First-principles data

rigid-ion Morse (force field) gives Ba2SrO3 (barium strontium oxide) (Immm) (+3% [010] uniaxial strain) an atomic volume of 20 Å3/atom.